Calculated properties

LAK run on TaCl3 (space group C2/m) finished: Ta spin moment = 0.35 μ_B